Calculated properties

| Compound | Space group | Case | Theory | Remark | Result | lab value |
|---|---|---|---|---|---|---|
| AgBi₂GaO₅ | P2₁ | - | r2SCAN+rVV10 | - | formation energy -1.29 eV per atom | - |
| half-Heusler MgNiSb | - | (110) surface plane, no spin | r2SCAN | - | work function 4.26 eV | - |
| ZnIn₂GeN₄ | Pna2₁ | - | r2SCAN | - | formation energy -0.18 eV per atom | - |
| MnCo2Al8 | Cmmm | - | r2SCAN | - | density 3.60 g/cm³; energy above competing phases 176 meV/atom; cohesive energy 3.93 eV/atom; states at Fermi level 0.33 per eV per atom | - |
| ScCoPdSn | P4/nmm | - | PBEsol | - | magnetic moment 0.00 μB per atom | - |
| ScAu | Pm3̄m | - | r2SCAN | - | magnetic moment 0.00 μB per atom | - |
| Na₉Fe₄VMo₅O₂₈ | R3m | - | r2SCAN+U | - | gain of a spin spiral over the lowest collinear order 15.1 meV per magnetic atom; twist of the spin spiral 366 ° per nm; period of the spin spiral 10 Å; angle from collinear of the spiral's nearest spins that turn 60 ° | - |
| Zn₂CrS₄ | C2/m | - | r2SCAN+rVV10 | - | formation energy -0.78 eV per atom | - |
| gamma-C2S | Pnma | - | DD-r2SCANH | - | calculated band gap 7.87 eV | - |
| Zr₂GeN₄ | P2₁2₁2₁ | - | r2SCAN | - | formation energy -1.22 eV per atom | - |
| magnesium orthotitanate (Mg₂TiO₄) | Cm | - | r2SCAN | - | density 3.61 g/cm³; energy above competing phases 152 meV/atom; cohesive energy 5.79 eV/atom | Mg2TiO4 (spinel, Fd-3m): density 3.53 g/cm³ (X-ray density) |
| MgSc₂TaS₆ | Imma | - | r2SCAN | - | volume 21.5 Å³ per atom | - |
| Cr₂Nb₃WO₁₂ | I4₁md | - | r2SCAN+U | the magnetic order is undecided | magnetic moment 0.50 μB per atom | - |
| Ta₃CoB₄ | Pnma | - | r2SCAN | - | formation energy -0.71 eV per atom | - |
| BaFe4As4 | Pmm2 | - | r2SCAN | - | magnetic moment 0.00 μB per atom | - |
| NiAl₃O₅ | P2/m | double counting: following, bands: r2scan, kelvin: 600 | r2SCAN+DMFT at 600 K | - | share of one kind of magnetic ion in the states at the poorer edge of the gap by DMFT 0.00 % | - |